At the HSE06 level, YAg16Al7B8O32 [#82] shows a computed SOC-corrected band gap of 1.86 eV, a theoretical density of 6.05 g/cm3 and an energy above the lowest-energy combination of other phases of 100 meV/atom.
According to HSE06, Zn8Se7S [#216] has a computed SOC-corrected band gap of 2.40 eV.
At the HSE06+D3 level, Pb15ZnO16 [#8] shows a computed SOC-corrected band gap of 2.91 eV, a theoretical density of 9.68 g/cm3 and an energy above the lowest-energy combination of other phases of 48 meV/atom.
At the HSE06 level, BaSr7Ti8O24 [Pm-3m] shows a computed SOC-corrected band gap of 3.30 eV.
According to HSE06, Zr7TiO16 [#1] has a computed SOC-corrected band gap of 4.82 eV.
According to HSE06, Cs8Mg3Sn(SeO4)8·24H2O [P-1] has a computed SOC-corrected band gap of 4.47 eV.
According to HSEsol, Tl24SrHg7Br40 [#119] has a computed SOC-corrected band gap of 2.43 eV, a theoretical density of 6.92 g/cm3 and an energy above the lowest-energy combination of other phases of 33 meV/atom.
At the HSEsol level, Ba7SrAs16S32 [#1] shows a computed SOC-corrected band gap of 2.72 eV, a theoretical density of 3.71 g/cm3 and an energy above the lowest-energy combination of other phases of 52 meV/atom.
According to HSE06, Ba16Hf3Ti12GeO48 [#107] has a computed SOC-corrected band gap of 3.64 eV, a theoretical density of 6.59 g/cm3 and an energy above the lowest-energy combination of other phases of 19 meV/atom.
At the HSE06 level, CdGe15Si16S48 [#1] shows a computed SOC-corrected band gap of 2.90 eV.
At the r2SCANh level, CaBe15Se8S8 [#42] shows a computed SOC-corrected band gap of 3.38 eV, a theoretical density of 3.33 g/cm3 and an energy above the lowest-energy combination of other phases of 97 meV/atom.
At the r2SCANh level, BiSc17Ir6O36 [#1] shows a computed SOC-corrected band gap of 2.96 eV, a theoretical density of 6.32 g/cm3 and an energy above the lowest-energy combination of other phases of 66 meV/atom.
According to HSEsol, Ag16Ga8Al8Se31S [#1] has a computed SOC-corrected band gap of 1.76 eV, a theoretical density of 5.39 g/cm3 and an energy above the lowest-energy combination of other phases of 2 meV/atom.
According to HSEsol, Al32GeSi15Te16 [P-4] has a computed SOC-corrected band gap of 1.35 eV, a theoretical density of 3.40 g/cm3 and an energy above the lowest-energy combination of other phases of 39 meV/atom.
According to r2SCANh, Zr4WMo7O32 [P1] has a computed SOC-corrected band gap of 4.23 eV, a theoretical density of 5.04 g/cm3 and an energy above the lowest-energy combination of other phases of 4 meV/atom.
At the r2SCANh level, Ga35BN36 [#156] shows a computed SOC-corrected band gap of 3.18 eV, a theoretical density of 6.14 g/cm3 and an energy above the lowest-energy combination of other phases of 29 meV/atom.
According to HSE06, TlBi4Cu3W8O32 [#2] has a computed SOC-corrected band gap of 1.82 eV, a theoretical density of 8.01 g/cm3 and an energy above the lowest-energy combination of other phases of 49 meV/atom.
At the HSE06 level, LuAg4Ir3(SO4)8 [#12] shows a computed SOC-corrected band gap of 3.55 eV, a theoretical density of 4.95 g/cm3 and an energy above the lowest-energy combination of other phases of 11 meV/atom.
At the HSE06 level, NaAg7Ta4Nb4O24 [#107] shows a computed SOC-corrected band gap of 2.81 eV, a theoretical density of 7.59 g/cm3 and an energy above the lowest-energy combination of other phases of 42 meV/atom.
At the r2SCANh level, CdZn15Si8O32 [#1] shows a computed SOC-corrected band gap of 4.24 eV, a theoretical density of 4.34 g/cm3 and an energy above the lowest-energy combination of other phases of 21 meV/atom.
At the r2SCANh level, YIn7Al24P32 [#215] shows a computed SOC-corrected band gap of 2.44 eV, a theoretical density of 3.02 g/cm3 and an energy above the lowest-energy combination of other phases of 45 meV/atom.
According to r2SCANh, Ca7HgNb16O32 [#8] has a computed SOC-corrected band gap of 0.53 eV, a theoretical density of 5.86 g/cm3 and an energy above the lowest-energy combination of other phases of 55 meV/atom.
At the r2SCANh level, Ba15CaSn8O32 [#8] shows a computed SOC-corrected band gap of 4.39 eV, a theoretical density of 6.53 g/cm3 and an energy above the lowest-energy combination of other phases of 18 meV/atom.
According to HSE06, SnSi29N40 [Pm] has a computed SOC-corrected band gap of 5.42 eV.